Formula; System; Theory; Work function [eV]
clean Ru(0001) surface; inhibitor layer of 1-octanethiol (bound by OctSH → C8H17S* + ½ H2), supercell area 1.57 nm², surface density 0.6 molecules per nm²; r²SCAN+rVV10; 4.12